Calculated properties

clean amorphous InGaZnO4, surface Zn atom (bonded to 3 O, and to Cl of the adsorbate; 1.7 Å below the adsorbate-free surface's top heavy atom) beside reacted SiHCl3 (split into Cl2HSi (on O and Zn) and Cl (on Ga)), surface coverage 0.86 nm⁻² | PBEsol ΔSCF on r²SCAN+rVV10 geometries (remark: its lab check passed, but had no case like this; one small patch, and a learned potential made the glass; its calibration, in a metal, may not carry over; other products may be lower) | Zn 2p3/2 core-level binding energy (CLBE, from the surface's pre-adsorption vacuum level, aligned to one measured peak): 1027.48 eV
fluorinated wurtzite ZnO(0001), with 5.6 bridging F per nm² | HSE06 ΔSCF on r²SCAN+rVV10 geometries (remark: its lab check passed, but had no case like this; the slab has an unscreened polarization field; its calibration, in a metal, may not carry over) | zinc 2p3/2 ionisation energy (interior line, approx. 5 Å below the surface, relative to vacuum, calibrated against a single measured line): 1026.78 eV